Computed values

AM05 predicts that ordered Zn0.5Cd0.5Al2O4 [F-43m, cubic] has a calculated E_gap of 3.23 eV.
PBEsol predicts that the (001) face of paratellurite (tellurium(IV) oxide) (film thickness 7.4 Å) has a surface energy per unit area of 0.17 J/m2.
r²SCAN+rVV10 predicts that a MgSc2Ga2(100) slab [P4/mbm, tetragonal] (film thickness 10.8 Å) has a work function φ of 3.63 eV.
SevenNet-l3i5 (machine-learned potential) gives the (11-20) surface of NiAs-type ZrTe [P63/mmc] (7.5 Å film) a surface energy per unit area of 0.81 J/m2.
vdW-DF-C09 predicts that the (100) surface of AgIn [C2/m] (7.3 Å film) has a work function φ of 4.10 eV.
PBEsol+D3(BJ) predicts that an ordered Hg0.25Zn0.75S(010) slab [Cm, monoclinic] (film thickness 9.6 Å) has a conduction band minimum below the vacuum level of 4.15 eV.
PBE gives selenium at the phosphorus position (Se_P) in MgCdPCl [I212121, orthorhombic] (1 out of 8) a lattice parameter a of 6.004 Å, a cell length b of 6.378 Å, a c lattice constant of 11.96 Å, an average of the 4 shortest interatomic distances from the doping site of 2.645 Å and a relative variation of the volume per atom of 1.566 %.
PBEsol predicts that ordered Ge0.25Si0.75 [R3m, rhombohedral] has a calculated E_gap of 0.42 eV.
r²SCAN+rVV10 predicts that ordered Sn0.375Ge0.625S0.5Se0.5 [Pm, monoclinic] has a V/N of 23.7 Å³ per atom.
As measured, bulk SnSe2 (P-3m1) has a band gap of 1.02 eV. PBE0@PBE gives a free-standing 2D crystal of 1T-tin(IV) selenide [P-3m1, trigonal] (3L) a calculated E_gap of 1.90 eV.
MACE-MPA-0 (machine-learned potential) gives a neutral iron-on-magnesium antisite (Fe_Mg) in SrMg2FeH8 [P-3m1, trigonal] (36 atoms per supercell, pure elements as reference) an E_f of 2.50 eV.
rev-vdW-DF2 predicts that chlorine at the sulfur position (Cl_S) in TaMoS2Se2 [P-6m2, hexagonal] (1 out of 8) has a substitution energy E_sub of -0.59 eV.
PBE gives a LiAg2(0001) slab [P-3m1, trigonal] (film thickness 6.9 Å) an avg. NN distance rNN of 2.732 Å, a film thickness (nucleus to nucleus) of 4.293 Å and a shortest nearest-neighbor distance of 2.732 Å.
r²SCAN gives Ge substituting for Si (site 5 of 7) in MoCoNi3Si7 [R3m] (1 in 21) a D(E) averaged from about 0.4 eV below to about 0.4 eV above EF of 0.406 states/eV per atom.
rev-vdW-DF2 predicts that a free-standing 2D crystal of tungsten disulphide (WS2) [P63/mmc, hexagonal] (2L) has a conduction-band effective mass of 0.62 m₀.
PET-OMat-S (machine-learned potential) gives an ordered In0.5Ga0.5P0.5Sb0.5(11-20) slab [R3m, rhombohedral] (film thickness 4.3 Å) a surface energy per unit area of 0.23 J/m2.